Compound; Space group; Case; Theory; Result
Ti2NiCu; P21/m; +1.5% uniaxial strain along [001], other dimensions held; DFT (LDA); "mean nearest-neighbour (NN) spacing 2.480 Å; shortest Cu nearest-neighbour distance 2.502 Å; maximum first-shell bond length around copper 2.640 Å"
rutile SnO2; P42/mnm; +0.75% shear strain between [100] and [001]; DFT-PBE; "mean nearest-neighbour (NN) spacing 2.087 Å; shortest Sn nearest-neighbour distance 2.087 Å; maximum first-shell bond length around tin 2.094 Å"
cadmium tin oxide (CdSnO2); P4/nmm, tetragonal; on the lattice of MgSnO2; rev-vdW-DF2; "mean nearest-neighbour (NN) spacing 2.182 Å; mean distance between the cadmium site and the 4 closest atoms 2.141 Å"
h-BN; -; +2.4% uniaxial strain along [11-20], other dimensions held; rev-vdW-DF2; "mean nearest-neighbour (NN) spacing 1.455 Å; shortest B nearest-neighbour distance 1.455 Å; maximum first-shell bond length around boron 1.472 Å"
yttrium scandium gallium oxide (YScGa2O6); P-3m1, trigonal; +3% biaxial strain in the (10-10) plane, other dimensions held; DFT (r2SCAN); "mean nearest-neighbour (NN) spacing 2.023 Å; shortest Ga nearest-neighbour distance 1.962 Å; maximum first-shell bond length around gallium 2.001 Å"
beta-SnS; Cmcm, orthorhombic; +2.4% uniaxial strain along [001], other dimensions held; rev-vdW-DF2; "mean nearest-neighbour (NN) spacing 2.597 Å; shortest S nearest-neighbour distance 2.597 Å; maximum first-shell bond length around sulfur 2.940 Å"
SiGe; Ama2, orthorhombic; +1.5% shear strain between [001] and [010]; DFT-PBE; "mean nearest-neighbour (NN) spacing 2.402 Å; shortest Si nearest-neighbour distance 2.376 Å; maximum first-shell bond length around silicon 2.463 Å"
gallium sulfide (GaS); -; 2D form, +3% biaxial strain in its plane; DFT-PBE; "mean nearest-neighbour (NN) spacing 2.391 Å; height difference Δz between the highest and lowest atoms 4.548 Å; shortest S nearest-neighbour distance 2.391 Å; maximum first-shell bond length around sulfur 2.391 Å"
MgSnO2; Pmc21; on the lattice of MgZnO2; DFT-PBEsol; "mean nearest-neighbour (NN) spacing 1.998 Å; mean distance between the tin site and the 4 closest atoms 2.251 Å"
ruthenium cobalt iridium silicide (RuCoIr2Si8); P2/m, monoclinic; on the lattice of RuCoNi2Si8; DFT (LDA); "mean nearest-neighbour (NN) spacing 2.262 Å; mean distance between the iridium site and the 8 closest atoms 2.372 Å"
chromium tantalum oxide (CrTaO4); Cmmm, orthorhombic; on the lattice of CrVO4; DFT-PBEsol; "mean nearest-neighbour (NN) spacing 1.874 Å; mean distance between the tantalum site and the 6 closest atoms 1.936 Å"
ErNiBi; F-43m; on the lattice of ScNiBi; DFT-PBEsol; "mean nearest-neighbour (NN) spacing 2.670 Å; mean distance between the erbium site and the 4 closest atoms 2.670 Å"